Cu8O3S in P-42m
functional: PBEsol0
theoretical minimum direct band gap: 2.726 eV

intermetallic ZrIn8 in I4/mmm, no. 139
functional: PET-OMat-S (machine-learned potential)
stiffness matrix element C11: 22.01 GPa
stiffness matrix element C12: 64.82 GPa
stiffness matrix element C13: 33.12 GPa
stiffness matrix element C33: 44.90 GPa
stiffness matrix element C44: -24.73 GPa

TaSn4S9Se in P3m1, no. 156
functional: PBE+D3(BJ)
volumetric mass density: 5.158 g/cm³
average nearest-neighbor distance: 2.564 Å
lattice parameter a: 3.613 Å
c: 29.15 Å
average Ta-site bond length (6 nearest neighbors): 2.573 Å

GaSbTe3 in Cc, no. 9
functional: PBE
electron effective mass m*: 0.58 m_0